Computed values

| crystal | space group | method | transverse speed of sound in a polycrystal [km/s] | elastic Debye temperature [K] |
|---|---|---|---|---|
| orthorhombic BaSrCdAs2 | Cmc21, orthorhombic | PBEsol | 2.148 | 229.8 |